{"formula": "N–Mn pair (neutral atoms, isolated)", "case": "in the lowest electronic state located", "xc": "scalar-relativistic r2SCAN", "highest occupied molecular orbital energy at a separation of 0.4 Å [eV]": -3.93, "highest occupied molecular orbital energy at a separation of 0.45 Å [eV]": -3.88, "highest occupied molecular orbital energy at a separation of 0.5 Å [eV]": -3.38, "highest occupied molecular orbital energy at a separation of 0.6 Å [eV]": -3.12, "highest occupied molecular orbital energy at a separation of 0.7 Å [eV]": -3.13, "highest occupied molecular orbital energy at a separation of 0.8 Å [eV]": -3.27}
{"formula": "dissociation of SnCl₃(NC₄H₈) into SnCl₂(NC₄H₈) and Cl in the gas phase", "case": "ligand: pyrrolidino", "xc": "B2GP-PLYP-D3(BJ)//ωB97X-D3(BJ)", "remark": "not checked against measurements", "bond cleavage energy at 0 K [eV]": 3.11}
{"formula": "second transition state of F⁻ attack on the SiO₂ model cluster Si(OH)₃-OSiF₃ in aqueous solution (Si–O cleavage pathway)", "case": "3 further explicit waters, etchant at 1 mol/L, associative path; at this point: Si-O breaks", "xc": "ωB97M-V/SMD//B3LYP-D4", "Wiberg bond index of the Si–O bond to the leaving group": 0.21, "IAO charge on the central Si atom [e]": 1.95, "charge of the departing O atom in the intrinsic atomic orbital basis [e]": -1.05}
{"formula": "aqueous equilibrium [Co(H2O)6]²⁺ + P2O7⁴⁻ ⇌ [Co(P2O7)(H2O)4]²⁻ + 2 H2O", "case": "ligand, in any protonation state: pyrophosphate", "xc": "ωB97M-V/C-PCM//B3LYP-D4 with no outer waters", "remark": "the same calculation in ωB97M-V/SMD missed its lab check", "base-10 logarithm of the binding constant K at 25 °C": 41.3}
{"formula": "H at an interstitial site in amorphous Ga-Zn oxide (Ga:Zn = 1:1 at. ratio)", "case": "162-atom model no. 4, EF = E_CBM, chemical potential from ½H₂", "xc": "HISS", "remark": "a learned potential made the glass; the activation energy is too high, to judge by measurements; the highest saddle's energy is only estimated", "sum of the lowest formation energy and the long-range migration barrier, charge +1 [eV]": 1.34}
{"formula": "clean (0001) facet of Ru", "case": "reaction HfCp(NMe2)3 → C11H22HfN3* + H* (by C-H scission; HfCp(NMe2)3 = (cyclopentadienyl)tris(dimethylamido)hafnium) at a full inhibitor layer of ethanol (bound by EtOH → C2H5O* + ½ H2; 5.7 per nm²), less one molecule per cell,, A = 1.57 nm² per cell", "xc": "r2SCAN+rVV10", "remark": "an unconfirmed saddle; the inhibitors move aside, over an unknown barrier", "transition-state C–H distance (reacting atoms) [Å]": 1.68, "transition-state H–Ru distance (reacting atoms) [Å]": 1.71, "transition-state C–Ru distance (reacting atoms) [Å]": 2.37}
{"formula": "the gas-phase reaction Cu(NEt2) → Cu + NEt2", "xc": "ωB97M(2)//PBE0-D3(BJ)", "remark": "not checked against measurements", "bond-breaking enthalpy at 298 K [kJ mol⁻¹]": 209.1}
{"formula": "aluminum-doped Si₃Ge (P-4m2) containing 7.5×10²⁰ cm⁻³ of substitutional Al_Si (2.08% of that sublattice)", "case": "ordered alloy, periodic array of neutral dopants, site beside 2 Si and 2 Ge, at the undoped r2SCAN lattice, site symmetry mm2, no spin-orbit coupling", "xc": "LAK on r2SCAN geometries", "remark": "not checked against measurements; another form is close in energy, and other methods may prefer it", "Fermi level depth below the valence band maximum (undoped host, rigid-band approximation, same hole concentration) [eV]": 0.279, "DOS at the Fermi level in the rigid-band approximation (undoped host, same hole density) [per eV per cm³]": 4.5e+21}